## cubic Ir (iridium) (Fm-3m, No. 225), Ru-O complex (substitutional Ru and off-center substitutional O on two Ir sites), supercell of 108 sites, pair distance 1.97 Å, ideal sites 2.72 Å apart, 2 shared host neighbours, O with 2 neighbouring Ir
r2SCAN results
remark: this method missed its lab check on indium's pairs in Cu and Ag; may include binding to the vacancy beside O
binding energy (positive if they attract): 0.235 eV

## TiO2(001) (anatase, hydroxylated, terminal OH at 4.7 nm⁻²), C atom (bonded to 3 H and N; one of 8 alike) of intact adsorbed Hf(NMe2)4, adsorbed at an areal density of 0.78/nm²
r2SCAN ΔSCF on r2SCAN+rVV10 geometries results
remark: its lab check passed, but had no case like this; the real surface's full reconstruction is left out; at best metastable, as a reacted form is lower
core-level C 1s binding energy (from the vacuum level of the adsorbate-free surface, calibrated to one measured line): 290.83 eV

## cubic Ge (germanium) (Fd-3m, No. 227), nitrogen interstitial at the 90° Shockley partial, Burgers vector 1/6⟨112⟩, line along ⟨110⟩, glide plane (111), core structure: glide set, with the double-period reconstruction, one defect per 16.1 Å of line
r2SCAN results
distance from N to its nearest atom (in the bulk, charge -1): 1.78 Å
Löwdin charge of N (in the bulk, charge -1): -0.87 e

## cubic TiN (titanium nitride) (Fm-3m, No. 225), freestanding 1.06 nm thick membrane with (100) surface orientation, made, 5 atomic planes, ordered array of 5.6 N adatoms per nm² on the upper surface, at 300 K, current flow in the [001] direction
r2SCAN results
remark: not checked against measurements; the adsorbed layer is unstable against desorbing as molecules
ballistic conductance per width (Fermi level shifted by -0.2 eV): 12.5 G₀/nm
ballistic conductance per width (Fermi level shifted by -0.1 eV): 13.3 G₀/nm
ballistic conductance per width (Fermi level shifted by +0.1 eV): 13.8 G₀/nm
ballistic conductance per width (Fermi level shifted by +0.2 eV): 14.1 G₀/nm

## originally bare NbN(100) in which 7.7 N per nm² were replaced by 3 F apiece, removal of one surface atom as NbF5(g), simulation cell with a 0.78 nm² cross-section parallel to the surface
RPBE//r2SCAN+rVV10 results
remark: not checked against measurements; a rebuilt layer, which a real surface needn't reach; an upper bound; r2SCAN+rVV10's magnetism here may be an artefact; the slab may be too thin
removal energy (at the easiest site found, with any ligands taken from the surface): 2.61 eV

## orthorhombic IrSi (iridium monosilicide) (Pnma, No. 62), vacancy-mediated migration of Co, substitutional on the Ir site, paired with an Ir vacancy, b < a < c setting
RPBE on r2SCAN geometries results
remark: not checked against measurements; activation energies built on it missed their lab check
migration barrier (along [010]): 2.53 eV
upper bound on the migration barrier (within the (100) plane): 2.71 eV
upper bound on the migration barrier (in all three dimensions): 2.82 eV
top of the highest hop in which the guest moves (above the lowest guest-vacancy pair): 2.43 eV

## alpha-cristobalite SiO2 (101) surface carrying 4.9 × 10¹⁴ single silanols/cm², band of the Si-O stretch of OH bonded to Ga and Si (mixed with the Si-O stretch of OH bonded to Hf and Si; one mode per cell) at the reacting site after the step Ga-O-H* + HfCl4 → Ga-O-HfCl3* + HCl (earlier: GaMe3 binds at O-H and loses Me as CH4, then H2O replaces the grafted group's Me with OH, releasing CH4 (twice)), cell covering 1.6 square nanometres
PBEsol results
remark: such values missed their lab check in r2SCAN+rVV10; another conformer than in r2SCAN+rVV10; the product may have lower forms
harmonic wavenumber: 802 cm-1

## HfO2(-111) (monoclinic, hydroxylated, terminal OH 2.3/nm², bridging OH 2.3/nm²), band of the Hf-O stretch of O bonded to Hf and Si (mixed with the antisymmetric Hf-O stretch of O bonded to three Hf and Si; Si-O stretch of O bonded to three Hf and Si; one mode per cell) at the reacting site after the step O-H* + Si(nPr)Cl3 → O-Si(nPr)Cl2* + HCl, cell covering 1.3 square nanometres
r2SCAN+rVV10 results
remark: the product may have lower forms
mean length of the stretching bonds: 2.048 Å
Cartesian force constant between the bond's two atoms (along the bond): 10.3 eV/Å²
share of the named motion in the band: 51 %

## a-In–Ga–Zn–O with cation ratio In:Ga:Zn = 2:1:3, Zn atom (bonded to 3 O at 1.88 to 1.99 Å), pristine, quenched model 3
LAK on r2SCAN geometries results
remark: such values missed their lab check; a learned potential made the glass
quadrupole coupling C_Q of ⁶⁷Zn: 50.3 MHz

## ZnS (wurtzite), Ca content 41.7% of cation sites, 0 GPa, Zn28Ca20S48 quasirandom supercell, single configuration
r2SCAN+rVV10 results
remark: not checked against measurements
electromechanical coupling kt²: 19.0 %

## orthorhombic PdSi (palladium monosilicide) (Pnma, No. 62), MnP structure with b < a < c, under uniaxial tensile stress in the [100] direction
r2SCAN results
remark: past the first instability in r2SCAN
true tensile stress (at 15% tensile strain): 13.6 GPa
true tensile stress (at 17.5% tensile strain): 14.7 GPa
true tensile stress (at 20% tensile strain): 14.3 GPa

## bare Ru(0001), band of the bend of CH bonded to two C and O (2 modes per cell) at the reacting site after the step AlMe2(OiPr) → AlMe(OiPr)* + Me*, 1.0 nm² cell
rev-vdW-DF2 results
remark: such values missed their lab check in r2SCAN+rVV10; the product may have lower forms
harmonic wavenumber (intensity-weighted mean): 1302 cm-1

## I transfer to the surface (AlI3* → AlI2* + I*) on the Al-terminated Al3Ti(110) slab with a preadsorbed Br layer of 8.6 atoms nm⁻², 1.4 nm² of surface per periodic cell
RPBE//rev-vdW-DF2 results
remark: the surface itself rearranges; the layer rearranges into a lower form than its reference; an adsorbed state may be short-lived; it may split as it lands; the layer has a lower arrangement that the search missed; counts from the reactant's rearranged layer; the top may be too high, as its layer is in a higher form than the reactant's; may include a further rebuilding of the surface
activation barrier from the adsorbed reactant: 1.96 eV

## amorphous In-Ga-Zn oxide (In:Ga:Zn = 1:3:6), O atom (neighbours Ga at 1.85 Å (which has 4 O), Zn at 2.01 Å (3 O), Zn at 2.07 Å (5 O), Ga at 2.13 Å (5 O); 2.76 Å from the defect) at an O vacancy (charge 0; the missing O was bonded to 1 Ga and 3 Zn; nearest metals Zn at 1.7 Å, Zn at 1.7 Å, Zn at 1.9 Å, Ga at 2.1 Å and Ga at 3.3 Å)
HSE06 on r2SCAN geometries results
remark: such values missed their lab check; a learned potential made the glass
quadrupole coupling C_Q of ¹⁷O: -2.90 MHz
field-gradient asymmetry η: 0.43

## 2D NbOI2 (monolayer, NbOI2 prototype), +1% equibiaxial strain, relaxation seeded with a polar structure
PBEsol results
remark: not checked against measurements
2D stress along the metal-oxygen chain axis (positive if tensile): 0.91 N/m
2D stress along the halogen-bridged axis (positive if tensile): 0.71 N/m

## vitreous La2O3, reaction La-O + HCl → La-Cl + H-O of one molecule with one La-O bond, at one representative 2.46 Å La–O bond, attacked La coordinated by 7 O, leaving O by 4 La at 104°, 106° and 135° to that bond
PBE0-D3(BJ) on r2SCAN+rVV10 geometries results
remark: a learned potential made the glass
calculated gap of the cell at Γ (before the molecule comes): 5.51 eV

## GaAs (F-43m), cleavage on the (111) plane, cut between atomic planes 2.46 Å apart, with Ga outermost on one side and As on the other
r2SCAN results
remark: not checked against measurements; may depend on the slab's thickness
relaxed work of separation (both faces together, in the 1×1 cell): 2.67 J/m²
rigid work of separation (both faces together, unrelaxed): 2.70 J/m²
rigid work of separation per broken bond: 2.35 eV

## the reactant complex of the gas-phase protolysis TaF4I + HI → TaF3I2 + HF, singlet
PW6B95-D3(BJ)//ωB97X-D3(BJ) results
remark: not checked against measurements
enthalpy at 298 K relative to the separated reactants: -22.0 kJ/mol

## rock-salt PbSe (Fm-3m), H on Se's site
HSE06 + a hydrogenic model with r2SCAN's band mass results
remark: spin-orbit coupling matters here, and is left out; this method missed its lab check
transition level above valence band (+1/0): 0.72 eV
transition level below conduction band (+1/0): 0.00 eV

## interstitial B at the coincidence interface of IrAl(110) with Ta-terminated WC-type TaN(0001), one solute atom per 1.14 nm², matched at 9:16 surface cells, rotated by 5.9°, TaN strained by -0.4% and -4.2%
RPBE results
remark: not checked against measurements; an idealized interface, with no sites tried inside the TaN
segregation energy from an interstitial site in bulk IrAl (negative if bound) (most stable site): -3.78 eV

## c-silicon, (As_Si + Se_Si) complex, most stable geometry for each charge state
r2SCAN results
lowest principal value of the elastic dipole (positive if it expands the crystal) (charge 0): 1.5 eV
middle principal value of the elastic dipole (positive if it expands the crystal) (charge 0): 1.5 eV
highest principal value of the elastic dipole (positive if it expands the crystal) (charge 0): 11.1 eV

## B4 zinc oxide, (Ag_Zn + V_Zn) complex, charge -2, spin 1/2, about Cs symmetry, nucleus: O with 2 Zn at 1.89 Å and 1 Ag at 1.97 Å, 1.97 Å from the atom with the most spin
HSE06 results
remark: the sign means little, as η is near 1
quadrupole coupling eQVzz/h of ¹⁷O: 6.08 MHz
field-gradient asymmetry η: 0.96

## La-doped monoclinic HfO2 (P21/c) with La on 6.25% of cation sites and charge-compensating vacancies on 1.56% of O sites, Hf30La2O63 SQS supercell, one configuration, matched to the polar phase's (111) plane at +2% biaxial strain, own lowest-energy orientation
LDA results
remark: not checked against measurements
energy relative to the polar Pca21 film: -5.7 meV per formula unit

## gallium zinc oxide (amorphous, 1 Ga per 5 Zn), O atom (bonded to 4 Zn; 3.88 Å from the defect) at interstitial H (charge +1; as a hydroxyl; nearest metals Zn at 2.4 Å, Zn at 2.6 Å, Zn at 3.1 Å, Ga at 3.1 Å and Zn at 3.1 Å)
r2SCAN results
remark: not checked against measurements; a learned potential made the glass; without the cell's charged background, about 0.2 eV higher per unit of positive charge; with the core hole its sign may differ
initial-state O 1s binding-energy shift (relative to its element's mean in the defect-free film): 0.38 eV
initial-state O 1s binding-energy shift (relative to the same atom without the defect): 0.11 eV

## Ti2AlN (P63/mmc), Cl trapped at a vacancy of Al
r2SCAN results
remark: not checked against measurements
log10 of the vacancies per host atom needed to trap half of the Cl (100 °C): -51.5
log10 of the vacancies per host atom needed to trap half of the Cl (400 °C): -29.1
log10 of the vacancies per host atom needed to trap half of the Cl (800 °C): -18.7

## the first transition state in the aqueous cleavage of the Ga-N bond of Ga(OH)2(H2O)-NHGa(OH)2(H2O) (a cluster model of GaN) by H2SO4, 3 further explicit waters, etchant at 1 mol/L, its parts already together, a path on which the metal first binds the new group; at this point: Ga-O forms
B3LYP-D4/C-PCM results
Ga-N distance (bond to the leaving group): 1.953 Å
magnitude of the imaginary frequency: 49 cm-1
Ga-O distance (forming bond): 2.801 Å
angle between the forming bond and the bond to the leaving group: 75 degrees

## amorphous In-Ga oxide (In:Ga = 1:2), O atom (of a hydroxyl; neighbours Ga at 1.85 Å (which has 4 O), In at 2.25 Å (4 O); H at 0.973 Å; 0.97 Å from the defect) at interstitial H (charge -1; as a hydroxyl; nearest metals Ga at 2.5 Å, Ga at 2.6 Å, In at 2.7 Å, In at 3.2 Å and Ga at 3.2 Å)
LAK on r2SCAN geometries results
remark: such values missed their lab check; a learned potential made the glass; metals trap two of the electrons, and in HSE06 such forms are almost never as stable as charge +1
quadrupole coupling C_Q of ¹⁷O: -6.55 MHz
field-gradient asymmetry η: 0.77

## rhombohedral perovskite lanthanum aluminate, (Sr_La + H_i) complex, most stable geometry for each charge state
DD-r2SCAN results
remark: rough, as the host's stress is far from linear; the pair may not be bound; not checked against measurements
relaxation volume (charge -2, Fermi level at the valence band top): 6.8 Å³
relaxation volume (charge -2, Fermi level at the conduction band bottom): 9.4 Å³
slope of the formation energy with tensile biaxial strain in the (001) plane (charge -2, Fermi level at the valence band top): -62 meV/%
slope of the formation energy with tensile strain under uniaxial stress along [100] (charge -2, Fermi level at the valence band top, minimum over orientations): -140 meV/%
slope of the formation energy with tensile strain under uniaxial stress along [100] (charge -2, Fermi level at the valence band top, maximum over orientations): 64 meV/%

## amorphous In-Ga oxide (In:Ga = 1:5), Ga atom (bonded to 6 O; 3.67 Å from the defect) at interstitial H (charge -1; as H on metal; nearest metals Ga at 1.5 Å, Ga at 2.7 Å, Ga at 2.8 Å, Ga at 2.9 Å and Ga at 3.1 Å)
r2SCAN results
remark: such values missed their lab check; a learned potential made the glass; usually not the lowest form at this charge; the sign means little, as η is near 1
quadrupole coupling C_Q of ⁷¹Ga: 15.7 MHz
field-gradient asymmetry η: 0.99

## regular Hf–O bond near the HfO2/In-terminated InP(001) interface, 3.0 Å into the amorphous HfO2 from interface 1, the upper cation-terminated (001) face of InP against HfO2, total charge 0, reaction: Hf-O + H2 → Hf-H + H-O
RPBE results
remark: one path at one site in one model; the bonds that change differ from those named; not checked against measurements
energy of the initial state relative to the neutral site alone and H2 in the gas: 0.73 eV
energy of the transition state relative to the neutral site alone and H2 in the gas: 1.26 eV
energy of the final state relative to the neutral site alone and H2 in the gas: 0.84 eV

## ordered Hf0.5Zr0.5O2 (Pc, No. 7), (C_O + H_i) complex, 1Hf+2Zr-coordinated O site (mean 2.11 Å), net spin polarization 0 μB in the +3 charge state and 1 μB in the +2 charge state, +2 state taken in its metastable configuration
HISS results
remark: it has rearranged away from the named sites; one charge is never the lowest (negative U); the host also self-traps holes; such values missed their lab check
emission width at 0 K (hole capture at charge +2): 0.56 eV

## 3C-silicon carbide, (B_Si + B_Si) complex, 3C polytype, charge 0, Cs symmetry, local vibrational mode: the highest of 4, mainly a stretch of C-B
HSE06 at r2SCAN's lattice results
remark: may lie within the host's longitudinal optical band
harmonic wavenumber: 1021 cm-1